Simulation summary

Y2Ir3Pd2B4 (Fmmm)
functional: r2SCAN
shear modulus: 75.0 GPa
Young's modulus: 200 GPa
Poisson ratio: 0.33
density: 11 g/cm³
hydrostatic bulk modulus: 200 GPa
universal anisotropy index: 0.66

Al₅ZnV₆ (Immm)
functional: r2SCAN
shear modulus: 82.3 GPa
Young's modulus: 200 GPa
Poisson ratio: 0.21
density: 4.81 g/cm³
hydrostatic bulk modulus: 115 GPa
universal anisotropy index: 1.2

MoWTa₃ (P1̄)
functional: r2SCAN
shear modulus: 75.7 GPa
Young's modulus: 205 GPa
Poisson ratio: 0.35
density: 16.1 g/cm³
hydrostatic bulk modulus: 235 GPa
universal anisotropy index: 0.07

Al₃ZnMg₃Ge₂ (P6̄2m)
functional: r2SCAN
shear modulus: 36.9 GPa
Young's modulus: 94.5 GPa
Poisson ratio: 0.28
density: 3.77 g/cm³
hydrostatic bulk modulus: 72.0 GPa
universal anisotropy index: 0.55

Al₂Cu₂PtPdZr₂ (P4̄m2)
functional: r2SCAN
shear modulus: 32.7 GPa
Young's modulus: 91.8 GPa
Poisson ratio: 0.40
density: 8.70 g/cm³
hydrostatic bulk modulus: 159 GPa
universal anisotropy index: 0.62

Ti₂YBa₃O₉ (P3̄m1)
functional: r2SCAN
shear modulus: 73.9 GPa
Young's modulus: 187 GPa
Poisson ratio: 0.27
density: 5.79 g/cm³
hydrostatic bulk modulus: 135 GPa
universal anisotropy index: 0.02

Al₄NiLu (Cmcm)
functional: r2SCAN
shear modulus: 66.7 GPa
Young's modulus: 165 GPa
Poisson ratio: 0.24
density: 5.73 g/cm³
hydrostatic bulk modulus: 104 GPa
universal anisotropy index: 0.43

Ag₃SbSe₂S₂ (C2)
functional: r2SCAN+rVV10
shear modulus: 11.9 GPa
Young's modulus: 32.5 GPa
Poisson ratio: 0.36
density: 5.70 g/cm³
hydrostatic bulk modulus: 37.3 GPa
universal anisotropy index: 1.6